Computed values

According to r2SCAN+rVV10, tetragonal BaPb3Cl8 [No. 139] has an E_form of -1.82 eV/atom.